rev-vdW-DF2 run on H* on Mo(321) precovered with 1.2 PhEt/nm², 1.67 nm² cell, PhEt: ethylbenzene finished: net Bader charge of the adsorbate = -0.48 e, work function shift upon adsorption = 0.07 eV, highest unscaled harmonic adsorbate frequency ω_max = 1232 cm^-1
rev-vdW-DF2 run on Ru(hfac)2(CO)2 adsorbed on Ru(0001) precovered with 5.0 O per nm², 1.59 nm² cell, hfac: hexafluoroacetylacetonate finished: net Bader charge of the adsorbate = -1.30 e, work function shift upon adsorption = -0.10 eV, highest unscaled harmonic adsorbate frequency ω_max = 3155 cm^-1